First-principles data

| Formula | Space group | Case | Method | Remark | Result |
|---|---|---|---|---|---|
| FeB-type TiSi | - | +1% uniaxial strain parallel to [010] | PET-OMat-S (machine-learned potential) | - | energy relative to the unstrained cell 0.954 meV/atom; uniaxial stress, positive in tension 2.041 GPa |
| tetragonal TiCaO₃ | - | biaxial ε∥ = -2.4%, (001) plane | SevenNet-l3i5 (machine-learned potential) | - | energy relative to the unstrained cell 11.54 meV/atom; mean in-plane stress, positive in tension -6.484 GPa |
| AlGa₂As₂Sb | Cm | strained +1.5% in shear between [001] and [010] | PBE | - | energy relative to the unstrained cell 0.584 meV/atom; shear stress 0.486 GPa |
| ordered Sc₀.₂₅In₀.₇₅N | Pm3̄m | +2.4% uniaxial strain parallel to [111] | PBE | - | energy relative to the unstrained cell 6.493 meV/atom; uniaxial stress, positive in tension 7.040 GPa |
| ZrPbO₃ | Cmcm | +1.6% uniaxial strain parallel to [100] | PBEsol | - | energy relative to the unstrained cell 2.437 meV/atom; uniaxial stress, positive in tension 3.615 GPa |
| Rh₃Fe₃AsP₂ | Pm | +1.5% uniaxial strain parallel to [010] | MACE-MPA-0 (machine-learned potential) | - | energy relative to the unstrained cell 1.060 meV/atom; uniaxial stress, positive in tension 1.785 GPa |
| InAlO3 | R3c | +1% biaxial strain in the (0001) plane | SevenNet-l3i5 (machine-learned potential) | - | energy relative to the unstrained cell 2.806 meV/atom; mean in-plane stress, positive in tension 4.196 GPa |
| AlN | F4̄3m | biaxial ε∥ = -2%, (111) plane | PET-OMAD-S (machine-learned potential) | - | energy relative to the unstrained cell 12.47 meV/atom; mean in-plane stress, positive in tension -9.891 GPa |
| ordered Hg₀.₅Zn₀.₅S₀.₅Se₀.₅ | R3m | -2.4% uniaxial strain parallel to [0001] | Stillinger-Weber (force field) | - | energy relative to the unstrained cell 3.670 meV/atom; uniaxial stress, positive in tension -2.045 GPa |
| ordered Sn₀.₅Ge₀.₂₅Si₀.₂₅ | R3m | -1% uniaxial strain parallel to [0001] | GFN1-xTB (tight binding) | - | energy relative to the unstrained cell 0.727 meV/atom; uniaxial stress, positive in tension -0.746 GPa |
| SnSi₂ | Cm | +3.6% uniaxial strain parallel to [100] | PBEsol | - | energy relative to the unstrained cell 9.920 meV/atom; uniaxial stress, positive in tension 3.614 GPa |
| hexagonal-diamond Ge | P63/mmc | +2.4% biaxial strain in the (0001) plane | LAK | - | energy relative to the unstrained cell 13.60 meV/atom; mean in-plane stress, positive in tension 3.533 GPa |
| ordered Si₀.₅Ge₂.₅N₄ | Pm | strained +1.5% in shear between [010] and [001] | PBE | - | energy relative to the unstrained cell 0.651 meV/atom; shear stress 1.042 GPa |
| C | Fd-3m | +3.6% shear strain between [110] and [001] | PET-OMat-S (machine-learned potential) | - | energy relative to the unstrained cell 12.68 meV/atom; shear stress 19.80 GPa |
| CeRbOSe | Pmm2 | +3.6% biaxial strain parallel to (001), zero out-of-plane strain | SevenNet-l3i5 (machine-learned potential) | - | energy relative to the unstrained cell 16.07 meV/atom; mean in-plane stress, positive in tension 2.002 GPa |
| ordered Hg₀.₈Zn₀.₂Se | R3m | biaxial ε∥ = -1%, (0001) plane | BLYP | - | energy relative to the unstrained cell 1.786 meV/atom; mean in-plane stress, positive in tension -0.872 GPa |
| ordered AlAs₀.₅Sb₀.₅ | P3m1 | biaxial ε∥ = -1%, (0001) plane | r2SCAN | - | energy relative to the unstrained cell 2.407 meV/atom; mean in-plane stress, positive in tension -1.498 GPa |
| AlNaAsI | Fmmm | biaxial ε∥ = -1%, (010) plane | MACE-MPA-0+D3(BJ) (machine-learned potential) | - | energy relative to the unstrained cell 1.211 meV/atom; mean in-plane stress, positive in tension -0.758 GPa |
| ordered ZnS₀.₅Se₀.₅ | P4̄m2 | biaxial ε∥ = +1%, (001) plane | LAK | - | energy relative to the unstrained cell 1.165 meV/atom; mean in-plane stress, positive in tension 0.872 GPa |
| ZnI₂O₆ | P2₁ | biaxial ε∥ = -0.75%, (001) plane | r2SCAN | - | energy relative to the unstrained cell 0.507 meV/atom; mean in-plane stress, positive in tension -0.488 GPa |
| ordered W₀.₅Mo₀.₅STe | - | 2D slab, ε_biax = +2% in plane | PBEsol | - | energy relative to the unstrained cell 9.651 meV/atom; mean in-plane stress, positive in tension 2.438 N/m |
| ordered Cd₀.₅Zn₀.₅S₀.₂Te₀.₈ | Cm | biaxial ε∥ = +2%, (100) plane | Stillinger-Weber (force field) | - | energy relative to the unstrained cell 6.889 meV/atom; mean in-plane stress, positive in tension 1.867 GPa |
| Sn4S5SeTe2 | Cm | +1.5% biaxial strain in the (010) plane | PBEsol | - | energy relative to the unstrained cell 1.998 meV/atom; mean in-plane stress, positive in tension 0.847 GPa |
| Cu₄Co₃ | R3̄m | +3% biaxial strain parallel to (0001), zero out-of-plane strain | PET-OMat-S (machine-learned potential) | - | energy relative to the unstrained cell 23.68 meV/atom; mean in-plane stress, positive in tension 10.40 GPa |
| LaYO3 | P3m1 | +2.4% biaxial strain in the (0001) plane | PET-OMat-S (machine-learned potential) | - | energy relative to the unstrained cell 12.27 meV/atom; mean in-plane stress, positive in tension 5.130 GPa |
| CdHg3Se4 | P-43m | -1.5% biaxial strain in the (001) plane, other dimensions held | Stillinger-Weber (force field) | - | energy relative to the unstrained cell 4.660 meV/atom; mean in-plane stress, positive in tension -1.823 GPa |
| ordered Ba₀.₅Ca₀.₅TiO₃ | Amm2 | biaxial ε∥ = -0.5%, (001) plane | rigid-ion Morse (force field) | doubtful | energy relative to the unstrained cell 0.677 meV/atom; mean in-plane stress, positive in tension -1.802 GPa |
| Sn₄Cu₃Au | C2/m | -2.25% biaxial strain parallel to (001), zero out-of-plane strain | PET-MAD-S 1.6 (machine-learned potential) | - | energy relative to the unstrained cell 12.55 meV/atom; mean in-plane stress, positive in tension -4.816 GPa |
| AlTi₆SiC₄ | P6̄m2 | biaxial ε∥ = +2%, (0001) plane | PET-OMAD-S (machine-learned potential) | - | energy relative to the unstrained cell 10.65 meV/atom; mean in-plane stress, positive in tension 6.829 GPa |
| Ruddlesden-Popper Sr2TiO4 | I4/mmm | +1.5% biaxial strain in the (100) plane, other dimensions held | PBEsol | - | energy relative to the unstrained cell 6.043 meV/atom; mean in-plane stress, positive in tension 4.619 GPa |
| NaLiO | P4/nmm | -2.4% biaxial strain parallel to (001), zero out-of-plane strain | MACE-MPA-0+D3(BJ) (machine-learned potential) | - | energy relative to the unstrained cell 6.363 meV/atom; mean in-plane stress, positive in tension -4.728 GPa |
| GeSi₂O₆ | C222 | +0.5% uniaxial strain parallel to [100] | PBEsol | - | energy relative to the unstrained cell 0.113 meV/atom; uniaxial stress, positive in tension 0.592 GPa |